Calculated properties

[hybrid DFT (HSE06)] monoclinic ZrO2 (P21/c), Fe incorporated on the Zr sublattice (FeZr), total magnetic moment 5 μB for q = -1 and 4 μB for q = -2: (−2/−1) defect level above the top of the valence band = 3.44 eV, (−2/−1) defect level below the bottom of the conduction band = 1.85 eV
[hybrid DFT (HSE06)] substitutional Ti on the S site in freestanding 2H-WS2 monolayer (remark: a charge is only barely stable; such values missed their lab check): acceptor ionization energy (−1/0) = 2.22 eV, (−1/0) defect level below the bottom of the conduction band = 0.14 eV, (0/-1) charge transition level relative to the vacuum level = -3.90 eV